{"compound": "ClF5", "space_group": "Cmc21", "method": "G0W0+BSE", "binding energy of the lowest direct exciton [eV]": 3.624, "energy of the lowest bright exciton [eV]": 4.237, "refractive index at 589 nm with excitons": 1.531}
{"compound": "Ca2LaO6Ta", "space_group": "C2/m", "method": "HSE06+BSE", "remark": "doubtful", "binding energy of the lowest direct exciton [eV]": 0.605, "refractive index at 589 nm with excitons": 2.139}
{"compound": "N2NaTa", "space_group": "I-42d", "method": "HSE06+BSE", "binding energy of the lowest direct exciton [eV]": 0.381, "energy of the lowest bright exciton [eV]": 3.476, "refractive index at 589 nm with excitons": 2.581}
{"compound": "AsCaO6Sb", "space_group": "P312", "method": "HSE06+BSE", "binding energy of the lowest direct exciton [eV]": 0.737, "energy of the lowest bright exciton [eV]": 4.667, "refractive index at 589 nm with excitons": 1.945}
{"compound": "GeO8TiZr2", "space_group": "I-4", "method": "HSE06+BSE", "binding energy of the lowest direct exciton [eV]": 0.707, "energy of the lowest bright exciton [eV]": 4.465, "refractive index at 589 nm with excitons": 2.315}
{"compound": "KLi2F3", "space_group": "Immm", "system": "+1.6% biaxial strain in the (010) plane, other dimensions held", "method": "G0W0+BSE", "binding energy of the lowest direct exciton [eV]": 1.766, "energy of the lowest bright exciton [eV]": 9.889, "refractive index at 589 nm with excitons": 1.406}
{"compound": "beta-aluminium titanate", "method": "HSE06+BSE", "binding energy of the lowest direct exciton [eV]": 1.117, "energy of the lowest bright exciton [eV]": 3.933, "refractive index at 589 nm with excitons": 2.058, "lab value": "refractive index = 2.04 (orthorhombic, at 589 nm, greatest principal value)"}
{"compound": "Ca2SnF8", "space_group": "C2/m", "system": "+2.25% shear strain between [010] and [001]", "method": "HSE06+BSE", "binding energy of the lowest direct exciton [eV]": 1.657, "energy of the lowest bright exciton [eV]": 5.561, "refractive index at 589 nm with excitons": 1.533}
{"compound": "KSeO2F (potassium fluoroselenite)", "space_group": "P2_1/m", "system": "-0.8% uniaxial strain along [100]", "method": "G0W0+BSE", "binding energy of the lowest direct exciton [eV]": 2.556, "energy of the lowest bright exciton [eV]": 4.574, "refractive index at 589 nm with excitons": 1.587}
{"compound": "double perovskite strontium aluminum tantalate", "space_group": "Fm-3m", "system": "+3% biaxial strain in the (110) plane", "method": "HSE06+BSE", "binding energy of the lowest direct exciton [eV]": 0.599, "refractive index at 589 nm with excitons": 2.123}
{"compound": "AuCuO4Rb2", "space_group": "Amm2", "method": "HSE06+BSE", "binding energy of the lowest direct exciton [eV]": 2.622}
{"compound": "CsF6HgIn", "space_group": "P312", "method": "HSE06+BSE", "binding energy of the lowest direct exciton [eV]": 2.408, "energy of the lowest bright exciton [eV]": 3.557, "refractive index at 589 nm with excitons": 1.554}